Calculated properties

Q: What does dielectric-dependent r²SCAN hybrid on r²SCAN geometries give for Ga on Si's site at the C core of the 30° Shockley partial in SiC [F-43m] (Burgers vector 1/6⟨112⟩, line along ⟨110⟩, glide plane (111), core structure: glide set, with its core atoms paired along the line, one defect per 12.3 Å of line) (remark: the same calculation in r2SCAN missed its lab check in Si)?
A: The binding energy to the dislocation (positive if they attract, charge -1) is 0.45 eV.

Task: estimate the HSE06 on r²SCAN geometries result for Rh on Si's site at the Frank partial of vacancy type in cubic silicon [Fd-3m] (Burgers vector 1/3⟨111⟩, line along ⟨110⟩, fault plane (111), core structure: 5/7 ring, with every atom fourfold, one defect per 15.4 Å of line) (remark: the same calculation in r2SCAN missed its lab check).
Answer: binding energy to the dislocation (positive if they attract, Fermi level at mid-gap, charge 0 at the core and +1 in the bulk) 1.61 eV, binding energy to the dislocation (positive if they attract, charge +1) 1.39 eV, binding energy to the dislocation (positive if they attract, charge 0) 1.62 eV and binding energy to the dislocation (positive if they attract, charge -1) 1.76 eV